Calculated properties

[DFT-PBEsol] alpha-cristobalite SiO₂ (101) surface carrying 4.9 × 10¹⁴ single silanols/cm², band of the O-H stretch of hydrogen-bonded OH bonded to Hf and Si (one mode per cell) at the reacting site before the step O-HfCl3* + O → O-HfOCl2* + Cl (earlier: HfCl4 binds at O-H and loses Cl as HCl), 1.6 nm² surface cell (remark: not checked against measurements; rough, from few k-points): infrared intensity per cell, sum of the two in-plane polarizations = 840 km/mol